Simulation summary

| Compound | Space group | Case | Functional | Average electron effective mass [mₑ] |
|---|---|---|---|---|
| KYTi2O6 (potassium yttrium titanium oxide) | P4/mmm, no. 123 | - | AM05 | 0.56 |
| Li6S2HI | C2, no. 5 | +1.5% (001) biaxial strain | PBEsol | 0.46 |